DFT results

compound & space group & theory & remark & ΔH$_{mix}$ relative to Ru$_{3}$As$_{2}$ (P-3m1) and Os$_{3}$As$_{2}$ (P-3m1) [meV atom⁻¹] \\
\hline
Os7Ru2As6 & R3 & DFT-LDA & doubtful: it includes the strain energy of another functional's geometry & 1.130 \\
rhombohedral Ru$_{8}$OsAs$_{6}$ & #148 & r2SCAN+SOC & doubtful: it includes the strain energy of another functional's geometry & -0.268 \\